Computed values

Mn_Zn in stannite CZGSe (1 out of 4) was studied in HSE (remark: doubtful: it includes the strain energy of another functional's geometry), where its substitution energy equals -0.4 eV.